Calculated properties

Formula & Space group & Case & Functional & Remark & CBM depth below vacuum [eV] & experimental value \\
\hline
LaYO$_{3}$ (lanthanum yttrium oxide) & P-3m1 & (11-20) surface plane, 3.8 Å film & DFT-PBEsol & - & 1.55 & - \\
HgZnSSe(11-20) surface & R3m & 8.1 Å film & DFT-r2SCAN & - & 4.36 & - \\
CuPt-ordered GaAlAs$_{2}$(11-20) surface & R3m & 6.1 Å film & HSE06@PBE & - & 4.65 & - \\
In$_{2}$TeSe & R3m & 2D slab, 2 layers & PBE+D3(BJ) & doubtful & 4.28 & - \\
rhombohedral molybdenum disulphide & - & 2D slab, 4 layers & r2SCAN+D3(BJ) & doubtful & 4.34 & MoS2 (P63/mmc): electron affinity = 4 eV \\
Ga$_{2}$SeS & - & 2D slab & DFT (LDA) & doubtful & 4.09 & - \\
Tl$_{3}$As$_{5}$O$_{9}$ & P31m & 2D slab, 1 layer & PBE0@PBE & doubtful & 4.71 & - \\
Al$_{2}$NP(11-20) surface & R3m & 6.9 Å film & DFT-r2SCAN & - & 3.73 & - \\